Calculated properties

TaNbN2 (space group P-6), B substituting for N, 1 in 18 | r2SCAN | substitutional energy: 2.80 eV
GaAlSb2 (space group P3m1), (11-20) surface, 6.5 Å film | HSE06@PBE | EA: 4.36 eV
VNbTaN3 (space group #174) | PBE (remark: doubtful) | density of electronic states g(E) within roughly 0.4 eV on either side of the Fermi level: 0.216 states/eV per atom
SiGeP2Br2 (space group #5) | rev-vdW-DF2 | average distance between Ge and its 2 nearest neighbours: 2.172 Å
Co3Zn2O8 (space group P63mc), neutral Zn-on-Co antisite, 26-atom cell, from the pure elements | PBEsol | formation enthalpy: 1.53 eV
FeMnV2 (space group #123), (110) facet, film thickness 4.0 Å | LDA | density of electronic states g(E) within roughly 0.2 eV on either side of the Fermi level: 1.110 states/eV per atom | maximum site-projected spin moment: 0.000 μB
GaTh2 (space group #140) | PBEsol | enthalpy of formation: -0.38 eV/atom
ε-CoSi | SevenNet-l3i5 (machine-learned potential) | enthalpy of formation: -0.63 eV/atom [expt.: formation enthalpy = -100.4 kJ/mol, or -0.5203 eV/atom (298 K)]
WAg (space group #221) | PBEsol | volume per atom: 16.0 Å^3/atom
BiYCd2O4Br2 (space group #6) | PBEsol | isotropic shear modulus μ (Hill approximation): 14.89 GPa | E_VRH: 39.06 GPa | largest normal-mode wavenumber at the simulation cell's Brillouin-zone center: 551.4 cm^-1 | polycrystalline Poisson's ratio ν (Hill average): 0.311 | vL (polycrystal): 3.038 km/s | polycrystalline transverse sound velocity: 1.589 km/s
Y4Sb2S3 (space group #187), Ge_Sb (site 1 of 2), Ge doping level: 25% | HSEsol (remark: doubtful: the step to a band edge, which was taken from another method's bands, may not hold here) | calculated E_LUMO − E_HOMO: 0.000 eV
Zn2PBr (space group R3m) | PBE+D3(BJ) | lowest zone-centre optic mode frequency (negative when imaginary): 48.99 cm^-1
NiPdSi2 (space group #31) | PBEsol | B0: 176 GPa
CoMo2 (space group #140), (101) facet, film thickness 9.2 Å | PBEsol | electron work function: 4.61 eV
Sb4AsPS4 (space group #8), Te_S (site 4 of 4), 1 out of 12 | SevenNet-l3i5+D3(BJ) (machine-learned potential) | substitutional energy: 0.58 eV
Pt2Bi3Sb (space group R-3), Cd substituting for Sb, 1 in 4 | PBEsol | density of electronic states g(E) within roughly 0.4 eV on either side of the Fermi level: 0.416 states/eV per atom
Ag (space group #225) | r2SCAN | unit-cell parameter a: 4.104 Å [expt.: a = 4.09 Å (fcc, 300 K, derived from recommended density)]
3R-CuInO2, (10-10) facet, film thickness 4.8 Å | PBE | ⟨dNN⟩: 1.897 Å | geometric slab thickness excluding atomic radii: 4.290 Å | minimum distance between any two atoms: 1.739 Å
Al3Ag, (100) surface slab, ≈10-Å-thick layer, film plane {111} in the underlying cubic frame, outermost Al exchanged for Sn | LDA (remark: doubtful) | density of electronic states g(E) within roughly 0.2 eV on either side of the Fermi level: 0.402 states/eV per atom
ordered Ba0.5Sr0.5O2 (space group #31), (100) facet, film thickness 7.6 Å | PBEsol | γ_surf: 0.46 J m⁻²
Ru2TaTi (space group #123) | rev-vdW-DF2 | density of electronic states g(E) within roughly 0.2 eV on either side of the Fermi level: 0.944 states/eV per atom | Fermi velocity averaged over the Fermi surface: 2.857 10⁵ m/s
PdCoTe4 (space group #10), V_Pd (q = 0), 24-site supercell, all Δμ = 0 relative to the elemental phases | r2SCAN (remark: doubtful: it includes the strain energy of another functional's geometry) | formation enthalpy: 1.54 eV
PdSeS (space group #14), (010) facet, film thickness 11.4 Å | SCAN (remark: doubtful: it includes the strain energy of another functional's geometry) | γ_surf: 0.66 J m⁻²
ordered Si0.125Ge0.875 (space group #156), As_Si, 1 out of 4 | AM05 (remark: doubtful: it includes the strain energy of another functional's geometry) | substitutional energy: 0.27 eV